Simulation summary

1. rhombohedral Ta2NiAl3 in R-3m: optPBE-vdW density of states within about 0.4 eV of the Fermi energy 0.576 states/eV per atom
2. NiAs-type AlAs, Ni_{Al} defect, 1 in 18: DFT-PBEsol density of states within about 0.4 eV of the Fermi energy 0.269 states/eV per atom
3. CsCu4S3 in P4/mmm, Cl substituting for S (8-fold site), 16.7% Cl: DFT-PBEsol (remark: doubtful: the average over energy may be far from the value at the Fermi level itself, and can even change the other way) density of states within about 0.4 eV of the Fermi energy 0.393 states/eV per atom
4. Nb4AlC3 MAX phase, Cd_{Al} defect, 16.7% Cd: DFT-r2SCAN density of states within about 0.4 eV of the Fermi energy 0.267 states/eV per atom
5. omega-phase Ti: DFT (LDA) (remark: doubtful: the average over energy may be far from the value at the Fermi level itself, and can even change the other way) density of states within about 0.4 eV of the Fermi energy 1.218 states/eV per atom
6. tetragonal Ag3Cu3Sn2 in P4mm, Al_{Sn} defect (next to 4 Ag and 8 Cu), 1 in 8: DFT-r2SCAN density of states within about 0.4 eV of the Fermi energy 0.256 states/eV per atom
7. TaNb3W2C3 in P3m1, neutral W-on-Nb antisite (site 3 of 3), 36-atom cell: DFT-HSE06 density of states within about 0.4 eV of the Fermi energy 0.313 states/eV per atom
8. orthorhombic Ti2VAu in Ama2: DFT-PBEsol density of states within about 0.4 eV of the Fermi energy 0.958 states/eV per atom
9. rhombohedral Eu2PI in R-3m, Va_{I}× defect, 28-atom cell: DFT-r2SCAN (remark: doubtful: the average over energy may be far from the value at the Fermi level itself, and can even change the other way) density of states within about 0.4 eV of the Fermi energy 3.571 states/eV per atom
10. cubic Ni6In2C in Fm-3m, C_{i}× defect, 36-atom cell: r2SCAN+rVV10 density of states within about 0.4 eV of the Fermi energy 0.550 states/eV per atom
11. FeNi5Pt8In2 in Fmmm: r2SCAN+rVV10 density of states within about 0.4 eV of the Fermi energy 0.671 states/eV per atom, DOS spin polarization near EF -51.63 %, largest local magnetic moment (spin contribution) 3.482 μ_B
12. rhombohedral Pd6Ga6Al2Cd in R-3: DFT-r2SCAN (remark: doubtful) density of states within about 0.4 eV of the Fermi energy 0.255 states/eV per atom
13. rhombohedral Ca3Sc3ZnS8 in R-3m, N_{S} defect (6-fold site), 1 in 16: HSE12 density of states within about 0.4 eV of the Fermi energy 0.133 states/eV per atom
14. 1T-NbS2, Pt_{Nb} defect, 1 in 9: HSE06+D3(BJ) density of states within about 0.4 eV of the Fermi energy 0.328 states/eV per atom
15. CaAuF4 in I4/mcm, neutral Au vacancy, 24-atom cell: DFT-HSE06 (remark: doubtful: the average over energy may be far from the value at the Fermi level itself, and can even change the other way) density of states within about 0.4 eV of the Fermi energy 0.292 states/eV per atom
16. orthorhombic TaIr5 in Cmmm, Va_{Ir}× defect (site 2 of 3), 36-atom cell: r2SCAN+SOC density of states within about 0.4 eV of the Fermi energy 0.684 states/eV per atom
17. orthorhombic PtSi: DFT-HSE06 density of states within about 0.4 eV of the Fermi energy 0.188 states/eV per atom
18. Ti3NbGe8 in C222: optB88-vdW density of states within about 0.4 eV of the Fermi energy 0.342 states/eV per atom
19. hexagonal Zn2In3 in P6_3/mmc: DFT-HSE06 density of states within about 0.4 eV of the Fermi energy 0.329 states/eV per atom
20. Pd8AuSn2 in P-1, In substituting for Sn, 1 in 6: HSE12 density of states within about 0.4 eV of the Fermi energy 0.275 states/eV per atom
21. hexagonal Ti4GeC2P in P-6m2, Va_{Ti}× defect (site 2 of 2), 32-atom cell: r2SCAN+SOC density of states within about 0.4 eV of the Fermi energy 0.418 states/eV per atom
22. tetragonal Ba4ZnAl in P4/mmm, Al_{i}× defect, 24-atom cell: r2SCAN+SOC density of states within about 0.4 eV of the Fermi energy 0.891 states/eV per atom
23. monoclinic Si6CGe5 in Pm, C_{i}× defect, 24-atom cell: r2SCAN+SOC (remark: doubtful: the average over energy may be far from the value at the Fermi level itself, and can even change the other way) density of states within about 0.4 eV of the Fermi energy 0.085 states/eV per atom
24. MgZrRhCu in F-43m: DFT-r2SCAN density of states within about 0.4 eV of the Fermi energy 0.667 states/eV per atom
25. trigonal ScGe2BiSe5 in P3m1: r2SCAN+rVV10 density of states within about 0.4 eV of the Fermi energy 0.198 states/eV per atom
26. orthorhombic Hf2TiNi4Si4 in Immm, Va_{Si}× defect (next to 2 Hf, 6 Ni and 1 Ti), 33-atom cell: HSE12 density of states within about 0.4 eV of the Fermi energy 0.267 states/eV per atom
27. rhombohedral Ti2W5 in R-3m, Ta_{W} defect (next to 6 Ti and 8 W), 2.86% Ta: DFT-r2SCAN density of states within about 0.4 eV of the Fermi energy 0.838 states/eV per atom
28. hexagonal Zr3O in P6_322: AM05 density of states within about 0.4 eV of the Fermi energy 0.707 states/eV per atom
29. trigonal Co3Ag2 in P3m1: HISS (remark: doubtful: the cell isn't fully relaxed) density of states within about 0.4 eV of the Fermi energy 0.231 states/eV per atom, DOS spin polarization near EF -3.14 %, largest local magnetic moment (spin contribution) 2.340 μ_B
30. L21 NbRu2Al, Sb_{Ru} defect, 12.5% Sb: SCAN density of states within about 0.4 eV of the Fermi energy 0.650 states/eV per atom
31. Co2Te2ClBr in Pmm2, neutral Te-on-Co antisite (next to 2 Br and 4 Te), 24-atom cell: DFT-HSE06 (remark: doubtful) density of states within about 0.4 eV of the Fermi energy 0.184 states/eV per atom, total spin moment per cell 1.991 μ_B
32. Cu2CdGeSeTe3 in Cm: DFT-PBEsol density of states within about 0.4 eV of the Fermi energy 0.129 states/eV per atom